Simulation summary

otherwise unpassivated Ge(001)-(2×1), reaction BH* → B* + H* (decomposition of an adsorbed fragment; the group's H moves to a surface Ge atom that is bonded to its site) bridging neighbouring atoms of two dimers in one row (Ge and Ge), slab model with a 2.56 nm² lateral cell by r2SCAN+rVV10 (remark: other bonds change too; the surface rearranged as it relaxed) => transition-state interatomic distance of the H–Ge bond made in the reaction 1.63 Å, transition-state interatomic distance of the B–H bond broken in the reaction 1.85 Å, lower bound on the TS imaginary frequency 751 1/cm